First-principles data

diamond cubic Si in Fd-3m, Te on Si's site next to a vacancy of Si, charge -1, spin 1/2, about Cs symmetry, nucleus: Si with 4 Si at 2.36 Å, 4.0 Å from the atom with the most spin, mean of 2 alike / r²SCAN on HSE06 geometries / net spin on the atom (in its Voronoi cell) 0.013 electrons